DFT results

Within r2SCAN, Au$_{9}$HgSn$_{2}$ (No. 5) (+1% biaxial strain parallel to (001)) is found to have a lattice parameter along the a axis of 9.176 Å, a lattice parameter b of 5.272 Å, a cell length c of 9.811 Å, a theoretical density of 16.15 g/cc, an average nearest-neighbor distance ⟨d$_{NN}$⟩ of 2.871 Å and a smallest first-neighbour distance of tin of 2.866 Å.

Within PBE, ordered InAs$_{0.25}$P$_{0.25}$Sb$_{0.5}$ (No. 6) (uniaxial strain ∥ [100]: -1%) is found to have a maximum first-shell In–neighbour separation r$_{max}$ of 2.872 Å and a ⟨ε$_{⊥}$⟩ of 0.345 %.